crystal & symmetry & method & cell volume per atom [Å³/atom] \\
\hline
Fe2O(SO4)2 & C2/m & r2SCAN+U+rVV10 & 11.5 \\